4H-SiC with an Y0.9Si0.1O1.55 overlayer / dielectric-dependent PBE0 (remark: a learned potential made the glass) / theoretical band-gap energy of the gate insulator: 6.02 eV
amorphous Zr0.7Al0.3O1.59N0.18 on GaN / dielectric-dependent PBE0 (remark: a learned potential made the glass) / theoretical band-gap energy of the gate insulator: 5.11 eV
gallium nitride with a Hf0.8Ho0.2O1.9 overlayer / dielectric-dependent PBE0 (remark: a learned potential made the glass; 4f levels left out) / theoretical band-gap energy of the gate insulator: 6.10 eV
gallium nitride with a Sc0.8Nb0.2O1.7 overlayer / dielectric-dependent PBE0 (remark: a learned potential made the glass) / theoretical band-gap energy of the gate insulator: 5.57 eV
amorphous Al0.8Ho0.2O1.5 on GaN / dielectric-dependent PBE0 (remark: a learned potential made the glass; 4f levels left out) / theoretical band-gap energy of the gate insulator: 6.77 eV
4H-SiC with an In0.5Y0.5O0.91N0.39 overlayer / dielectric-dependent PBE0 (remark: a learned potential made the glass) / theoretical band-gap energy of the gate insulator: 2.48 eV
amorphous MgZrO3 on GaN / dielectric-dependent PBE0 (remark: a learned potential made the glass) / theoretical band-gap energy of the gate insulator: 5.96 eV
amorphous Mg0.7Al0.3O1.15 on GaN / dielectric-dependent PBE0 (remark: a learned potential made the glass) / theoretical band-gap energy of the gate insulator: 6.15 eV
amorphous Al0.8P0.2O1.7 on GaN / dielectric-dependent PBE0 (remark: a learned potential made the glass) / theoretical band-gap energy of the gate insulator: 8.12 eV
gallium nitride with a Nd0.5Zn0.5O0.91N0.23 overlayer / dielectric-dependent PBE0 (remark: a learned potential made the glass; 4f levels left out) / theoretical band-gap energy of the gate insulator: 3.15 eV
gallium nitride with an Al0.6Ca0.4O1.3 overlayer / dielectric-dependent PBE0 (remark: a learned potential made the glass) / theoretical band-gap energy of the gate insulator: 6.52 eV
gallium nitride with an Al0.5La0.5O1.29N0.14 overlayer / dielectric-dependent PBE0 (remark: a learned potential made the glass) / theoretical band-gap energy of the gate insulator: 5.16 eV
amorphous Al0.8Dy0.2O1.5 on GaN / dielectric-dependent PBE0 (remark: a learned potential made the glass; 4f levels left out) / theoretical band-gap energy of the gate insulator: 6.82 eV
gallium nitride with an Al0.5Hf0.5O1.07N0.46 overlayer / dielectric-dependent PBE0 (remark: a learned potential made the glass) / theoretical band-gap energy of the gate insulator: 4.77 eV
4H-SiC with a Sc2Zr2O7 overlayer / dielectric-dependent PBE0 (remark: a learned potential made the glass) / theoretical band-gap energy of the gate insulator: 5.80 eV
4H-SiC with a NbO1.82N0.45 overlayer / dielectric-dependent PBE0 (remark: a learned potential made the glass) / theoretical band-gap energy of the gate insulator: 3.74 eV